Calculated properties

With GGA-PBEsol, we obtain for Be2Cd2Se3S (Cm) a hole effective mass (harmonic mean over directions) of 0.346 m₀, a Voigt–Reuss–Hill shear modulus of 28.97 GPa, an isotropic Young's modulus in the Voigt–Reuss–Hill (VRH) scheme of 75.76 GPa, a νH of 0.307 and a longitudinal sound velocity vl (polycrystalline) of 4.536 km s⁻¹.

With GGA-PBEsol, we obtain for Cs2Mg2PBi (P4mm, no. 99) a lowest optical phonon frequency at Γ (imaginary shown as negative) of 49.17 cm⁻¹.

Calculations on Na2AuCl (Fm-3m, no. 225) with DFT-LDA yield a calculated minimum direct band gap of 1.281 eV.

Calculations on LaNi2As2 (P-3m1, no. 164) (with the lattice vectors of SrNi2As2) with r2SCAN meta-GGA yield a resistivity ρ at 300 K of 24.4 μΩ·cm.